Calculated properties

| Compound | Space group | Case | lab value | Theory | Remark | Result |
|---|---|---|---|---|---|---|
| ordered LuW$_{0.5}$Mo$_{0.5}$ | P4mm | -3% biaxial strain in the (100) plane | - | DFT-LDA | - | DOS near E$_{F}$ (about ±0.2 eV) 0.847 states/eV per atom; average Fermi velocity 3.425 10⁵ m/s |
| La$_{2}$AgAuGa$_{4}$ | Amm2 | - | - | DFT-LDA | - | DOS near E$_{F}$ (about ±0.2 eV) 0.397 states/eV per atom |
| TaMnPd$_{6}$ | P4/mmm | - | - | HSE | - | DOS near E$_{F}$ (about ±0.2 eV) 0.194 states/eV per atom; spin polarisation of the electronic states near the Fermi level 17.97 %; largest local spin magnetic moment μ$_{spin}$ 4.500 μ_B |
| Zr2S | P63/mmc | at 7.5 GPa | - | GFN1-xTB (tight binding) | - | DOS near E$_{F}$ (about ±0.2 eV) 3.174 states/eV per atom |
| Ta$_{2}$NbB$_{6}$ | R-3m | - | - | GGA-PBEsol | - | DOS near E$_{F}$ (about ±0.2 eV) 0.327 states/eV per atom |
| V$_{4}$Mn$_{5}$ | I4/mmm | - | - | GGA-PBEsol | - | DOS near E$_{F}$ (about ±0.2 eV) 0.974 states/eV per atom |
| WAgCoCu | F-43m | - | - | PBEsol+SOC | doubtful | DOS near E$_{F}$ (about ±0.2 eV) 0.959 states/eV per atom; largest local spin magnetic moment μ$_{spin}$ 0.642 μ_B |
| Zr$_{2}$Ir | I4/mcm | - | - | r²SCAN+rVV10 | - | DOS near E$_{F}$ (about ±0.2 eV) 0.976 states/eV per atom |
| Heusler Co$_{2}$MnGa | Fm-3m | - | ordered moment = 3 μB (L21, for Mn) | r²SCAN+SOC | - | DOS near E$_{F}$ (about ±0.2 eV) 0.698 states/eV per atom; largest local spin magnetic moment μ$_{spin}$ 3.041 μ_B; maximum absolute local orbital moment 0.013 μ_B; energy relative to the P4/mmm (form 1) phase -53.85 meV/atom |
| VRuPdSi$_{3}$ | Pmm2 | on the lattice of VRuCoSi3 | - | OFR2 | - | DOS near E$_{F}$ (about ±0.2 eV) 0.433 states/eV per atom |
| Cu$_{3}$Ni | P6$_{3}$/mmc | - | - | LAK | - | DOS near E$_{F}$ (about ±0.2 eV) 0.453 states/eV per atom |
| TiPt$_{2}$S$_{3}$Se$_{3}$ | P3m1 | +1.6% biaxial strain in the (0001) plane, other dimensions held | - | rev-vdW-DF2 | - | DOS near E$_{F}$ (about ±0.2 eV) 0.207 states/eV per atom; strain energy E$_{s}$ 5.556 meV/atom; average of the two in-plane principal stresses (tension taken as positive) 2.844 GPa |
| TiCuAl$_{2}$ | P4/mmm | on the lattice of TiPtAl2 | - | mBEEF | - | DOS near E$_{F}$ (about ±0.2 eV) 0.489 states/eV per atom; average Fermi velocity 4.399 10⁵ m/s |
| ScPdSn | P-62m | - | - | GGA-PBEsol | - | DOS near E$_{F}$ (about ±0.2 eV) 0.349 states/eV per atom |
| Mo$_{5}$Rh$_{3}$Ni$_{2}$ | Cm | at 10 GPa | - | r²SCAN | - | DOS near E$_{F}$ (about ±0.2 eV) 0.848 states/eV per atom |
| Ru$_{3}$Co$_{2}$ | I4/mmm | +2.4% uniaxial strain along [001] | - | HSE | doubtful: the cells may be in different spin or electronic states, so their differences needn't come from the stated change | DOS near E$_{F}$ (about ±0.2 eV) 0.517 states/eV per atom; spin polarisation of the electronic states near the Fermi level 7.04 %; largest local spin magnetic moment μ$_{spin}$ 2.128 μ_B |